Computed values

Sn2PbTe3 (No. 71) | PET-OMat-S (machine-learned potential) | mean atomic volume: 33.8 A^3/atom